crystal, space group, system, method, remark, result
cubic CaSiO3 perovskite, Pm-3m, -0.75% biaxial strain in the (001) plane, r²SCAN, -, hole effective mass mh* harmonically averaged over directions 0.898 m_e; strain energy per atom 1.516 meV per atom; mean in-plane stress (negative in compression) -3.201 GPa
HfSnS4, P-3m1, -, TASK, doubtful, hole effective mass mh* harmonically averaged over directions 2.363 m_e
Ga2B2P3Sb, R3m, "(0001) biaxial strain, ε = +1.5%", LAK, -, hole effective mass mh* harmonically averaged over directions 0.246 m_e
ordered SnS0.6Se0.2Te0.2, R3m, -, r²SCAN, doubtful: the gap is so narrow that the bands may be inverted, hole effective mass mh* harmonically averaged over directions 0.221 m_e
3R-copper indium oxide, -, shear strain of +2.25% between the [0001] and [11-20] directions, vdW-DF-cx, doubtful, hole effective mass mh* harmonically averaged over directions 3.181 m_e
BaSrScSbO6, R3, lattice parameters set to BaSrScBiO6 values, HSE06, doubtful, hole effective mass mh* harmonically averaged over directions 1.383 m_e
C16H30Si2, P-1, external pressure of 1 GPa, r2SCAN+D3(BJ), doubtful: two programs disagree under rVV10, hole effective mass mh* harmonically averaged over directions 2.640 m_e
AgAu3Bi4O8, R-3m, -, r²SCAN, -, hole effective mass mh* harmonically averaged over directions 1.065 m_e